Compound; Case; Functional; Remark; Result
Mg-doped InAs (F-43m, 2.8×10²⁰ cm⁻³, 1.56% of In sites substituted); periodic impurity array (q = 0), undoped r2SCAN+rVV10 latt. params., w/o SOC; TASK on r2SCAN geometries; not checked against measurements; rms hole–defect scattering matrix element of the dopant multiplied by supercell volume Ω, for q = 0.45 Å⁻¹ at 0.17 eV from the valence band maximum 20 eV Å³
Si3Ge (P-4m2) doped with gallium to 7.5×10²⁰ cm⁻³ (6.25% of the germanium sites); ordered alloy, neutral dopants in a periodic supercell, undoped r2SCAN lattice parameters, without SOC; LAK on r2SCAN geometries; not checked against measurements; rms hole–defect scattering matrix element of the dopant multiplied by supercell volume Ω, for q = 0.57 Å⁻¹ at 0.32 eV from the valence band maximum 79 eV Å³
2H-MoS2 (P63/mmc) with Ta on 4.17% of the Mo sites (7.7×10²⁰ cm⁻³); bulk layered crystal, periodic array of neutral dopants, at the undoped r2SCAN+rVV10 lattice, no spin-orbit coupling; r2SCAN on r2SCAN+rVV10 geometries; not checked against measurements; rms hole–defect scattering matrix element of the dopant multiplied by supercell volume Ω, for q = 0.66 Å⁻¹ at 0.62 eV from the valence band maximum 84 eV Å³
Si3Ge (P-4m2) doped with boron to 3.8×10²⁰ cm⁻³ (3.12% of the germanium sites); ordered alloy, neutral dopants in a periodic supercell, undoped r2SCAN lattice parameters, without SOC; DFT (r2SCAN); not checked against measurements; rms hole–defect scattering matrix element of the dopant multiplied by supercell volume Ω, for q = 0.49 Å⁻¹ at 0.25 eV from the valence band maximum 16 eV Å³